When a gain peak (mostly the symmetric C-H stretch of CH3 bonded to N) in the infrared difference spectrum (after less before, reacting groups only, field normal to the surface, 20 cm-1 line width) of the step O-H* + SiMe2(NMe2)2 → O-SiMe2(NMe2)* + HNMe2 on α-cristobalite SiO2(101) with 4.9 single silanols per nm² (1.6 nm² cell) is calculated with r2SCAN+rVV10 (remark: such values missed their lab check in r2SCAN+rVV10; the product may have lower forms), the harmonic vibrational frequency is 2972 cm⁻¹. We ran HSE06 at r2SCAN's lattice on B substituting for Si (B<sub>Si</sub>) in 4H-carborundum (4H polytype, charge -1, C3v symmetry, local vibrational mode: the highest of 3, mostly of atoms other than the defect's B, in a phonon gap) (remark: its lab check passed, but had no case like this) and found that its harmonic frequency is 726 cm⁻¹. When the band of the rock of CH3 bonded to N (mixed with the rock of CH3 bonded to C; the higher in wavenumber of 2 such; 3 modes per cell) at the reacting site after the step O-H* + Hf(NEtMe)4 → O-Hf(NEtMe)3* + HNEtMe on OH/H-terminated Si(100)-(2×1) (one of each per dimer, all OH on the same side of the dimer row) (in-plane cell area of 1.2 nm²) is calculated with r2SCAN+rVV10 (remark: the product may have lower forms), the intensity-weighted harmonic frequency ΣI_iω_i/ΣI_i is 1246 cm⁻¹. We ran rev-vdW-DF2 on the band of the antisymmetric deformation of CH3 bonded to Si (4 modes per cell) at the reacting site after the step O-H* + SiMe2(NMe2)2 → O-SiMe2(NMe2)* + HNMe2 on hydroxylated m-HfO<sub>2</sub>(-111) with 2.3 terminal and 2.3 bridging OH groups per nm² (in-plane cell area of 1.3 nm²) (remark: such values missed their lab check in r2SCAN+rVV10; the product may have lower forms) and found that its intensity-weighted harmonic frequency ΣI_iω_i/ΣI_i is 1423 cm⁻¹.